Simulation summary

We ran r2SCAN on a H–Al defect pair (H_{i}–Al_{Si}) in β-Si3N4 (P63/m) (total magnetic moment 0 μB for q = 0 and 1 μB for q = -1, metastable configuration at q = 0) (remark: a lower electronic state was found; one charge is never the lowest (negative U); one vibration describes it poorly; from an extrapolated curve; such values missed their lab check) and found that its Huang Rhys factor (charge -1, from the geometry of charge 0) is 39.